Within PBEsol + Landauer transport, the fcc Al(111) / CsCl-type RhAl(110) junction (listed from the bottom up, matched at 13:7 surface cells, strained by up to 1.3%, close-packed rows parallel) (remark: the same calculation in r2SCAN missed its lab check on sharp joins of pure metals; an idealized interface) is found to have a resistance–area product (RA) of 1.83 fΩ m², an average probability that an electron coming from the lower Al is reflected of 80.2 %, a R̄ for electrons incident from the upper RhAl of 28.1 % and a specific Landauer conductance (per unit area) of 0.2953 ×10¹⁵ S/m².